Computed values

Pb2SSe [Pmmn], (100) surface, 8.6 Å film
functional: WC
remark: doubtful: it includes the strain energy of another functional's geometry
surface energy: 0.36 J/m²

tetragonal Li$_2$MnCoAs$_2$(001) surface [No. 115], 12.4-Å-thick slab
functional: PBE
remark: doubtful
surface energy: 0.33 J/m²

orthorhombic Ag$_2$S(010) surface [No. 63], 14.8-Å-thick slab
functional: r2SCAN
surface energy: 0.27 J/m²

orthorhombic TiPdSi$_2$(010) surface [No. 26], 14.3-Å-thick slab
functional: MACE-MPA-0 (machine-learned potential)
surface energy: 1.36 J/m²

CuZnSSe [P3m1], (11-20) surface, 5.7 Å film
functional: PBE
surface energy: 0.43 J/m²

RuCoAl [I4mm], (100) surface, 7.1 Å film
functional: PBEsol
surface energy: 2.81 J/m²

WGeSi [I4mm], (100) surface, 8.1 Å film
functional: optB86b-vdW
remark: doubtful: it includes the strain energy of another functional's geometry
surface energy: 2.55 J/m²

chalcopyrite MgSnAs2 [I-42d], (110) surface, 10.8 Å film
functional: PBEsol
surface energy: 0.63 J/m²

orthorhombic PdNiSi$_2$(010) surface [No. 31], 16.1-Å-thick slab
functional: r2SCAN
surface energy: 1.79 J/m²

tetragonal LaPd$_2$Sb$_2$(100) surface [No. 129], 4.6-Å-thick slab
functional: r2SCAN+rVV10
remark: doubtful: it includes the strain energy of another functional's geometry
surface energy: 0.88 J/m²

orthorhombic In$_3$Ga$_2$As$_4$Sb(100) surface [No. 44], 8.5-Å-thick slab
functional: PBE
surface energy: 0.45 J/m²

rhombohedral MnNiTe$_2$(11$\bar{2}$0) surface [No. 166], 5.7-Å-thick slab
functional: PET-OMat-S (machine-learned potential)
surface energy: 0.47 J/m²

rhombohedral HfSiC$_2$(11$\bar{2}$0) surface [No. 160], 9.8-Å-thick slab
functional: LDA
remark: doubtful: it includes the strain energy of another functional's geometry
surface energy: 1.71 J/m²

IrNiGe2 [Pmn21], (100) surface, 5.4 Å film
functional: MACE-MPA-0 (machine-learned potential)
surface energy: 1.42 J/m²

orthorhombic MoPt(100) surface [No. 51], 11.2-Å-thick slab
functional: PBE
surface energy: 2.30 J/m²

B20 CoSi(001) surface, 8.8-Å-thick slab
functional: r2SCAN
remark: doubtful: it includes the strain energy of another functional's geometry
surface energy: 2.10 J/m²

ZrTiN2 [R-3m], (11-20) surface, 7.8 Å film
functional: r2SCAN
surface energy: 2.80 J/m²

orthorhombic Pb$_3$S$_2$Se(010) surface [No. 71], 6.0-Å-thick slab
functional: LDA
remark: doubtful: it includes the strain energy of another functional's geometry
surface energy: 0.26 J/m²

rhombohedral Ca$_2$N(11$\bar{2}$0) surface [No. 166], 3.6-Å-thick slab
functional: PBEsol
surface energy: 0.67 J/m²

orthorhombic TiTaW$_2$(010) surface [No. 35], 6.9-Å-thick slab
functional: PBE
surface energy: 2.67 J/m²

orthorhombic Ga$_3$Al$_2$P$_2$As$_3$(100) surface [No. 44], 4.0-Å-thick slab
functional: PET-OMat-S (machine-learned potential)
surface energy: 0.54 J/m²

hexagonal HfMoP(10$\bar{1}$0) surface [No. 189], 18.0-Å-thick slab
functional: PBEsol
remark: doubtful: it includes the strain energy of another functional's geometry
surface energy: 2.62 J/m²

TiVO4 [Cmmm], (010) surface, 9.9 Å film
functional: PBE
surface energy: 0.36 J/m²

tetragonal PdAu(100) surface [No. 129], 4.3-Å-thick slab
functional: PBE
surface energy: 1.28 J/m²